Computed values

SiH2* → SiH* + H* on the Si/Ti-terminated C54-TiSi2(131) surface (lattice parameters a < b < c) | rev-vdW-DF2 | d_TS(Si-H), breaking bond: 2.15 Å | imaginary frequency of the transition state (magnitude, rigid slab): 604 1/cm | Q_ads^TS (Bader, net): -0.61 e | ZPE correction to the forward barrier: -0.08 eV
the reaction cyclo[CH(SiH2)CHCHCHCH]* → cyclo[CH(SiH)CHCHCHCH]* + H* on Si-terminated hexagonal MoSi2(10-11) | rev-vdW-DF2 | d_TS(Si-H), breaking bond: 2.12 Å | imaginary frequency of the transition state (magnitude, rigid slab): 472 1/cm | Q_ads^TS (Bader, net): -1.25 e | ZPE correction to the forward barrier: -0.05 eV